Within r2SCAN+rVV10 with HSE06 band edges, Al_Ge in AgInGeTe₄ in I4̄ is found to have a transition level above valence band (0/-1) of 0.03 eV and a transition level below conduction band (0/-1) of 1.32 eV.

A (001) slab of SrGaH₅ in Pnma (H (out of GaH₃) termination above GaH₂ (out of GaH₃) and 2 H) was studied in r²SCAN, where its surface energy equals 0.44 J/m².

F on O's site in MgSeO4 in Cmcm (site 8f at 0 0.24 0.04) was studied in r2SCAN with HSE06 band edges, where its transition level above valence band (+1/0) equals 2.43 eV, its transition level below conduction band (+1/0) equals 2.92 eV, its transition level above valence band (0/-1) equals 2.82 eV and its transition level below conduction band (0/-1) equals 2.52 eV.

Within HSE06, a (010) slab of BiCu₃S₃ in P2₁2₁2₁ (CuS termination above Cu, from the bulk band edges) is found to have an ionization potential of 5.86 eV. Experiment gives BiCu3S3 (wittichenite, P212121) an ionisation energy of 5.18 eV (after surface cleaning, XPS).

A (100) slab of rutile-type RuO₂ (O termination above Ru) was studied in r²SCAN, where its moment within spheres of topmost atoms (Ru) equals 0.90 μB.

Within r2SCAN+rVV10 with HSE06 band edges, Ce on La's site in LaMg3Bi3 in R-3 is found to have a unpaired electrons (charge 0) of 1.

Within HSE06, Naᵢ in Na₆MgS₄ in P6₃mc is found to have a transition level above valence band (+1/0) of 3.49 eV and a transition level below conduction band (+1/0) of 0.07 eV.

Within HSE06, Si on B's site in cristobalite-type BAsO4 in I-4 is found to have a transition level above valence band (+1/-1) of 4.88 eV and a transition level below conduction band (+1/-1) of 1.98 eV.

A (101̄0) slab of C36 HfZn₂ in P6₃/mmc (half a layer of Zn termination above Hf₂Zn₃) was studied in r²SCAN, where its moment within spheres of topmost atoms (Hf) equals 0.55 μB.

Within r²SCAN, neutral V_S in Cu₆SnWS₈ in F4̄3m (16e site (0.38, 0.38, 0.38), under S-rich conditions) is found to have a formation energy of 2.25 eV.

A (101̄4) slab of GeSbTe₃ in R3̄ (Te termination above Ge, from the bulk band edges) was studied in HSE06, where its electron affinity equals 4.57 eV.

Within HSE06, V_Mg in MgTi₂O₂(PO₄)₂ in P2₁/c is found to have a transition level above valence band (-1/-2) of 1.78 eV and a transition level below conduction band (-1/-2) of 3.29 eV.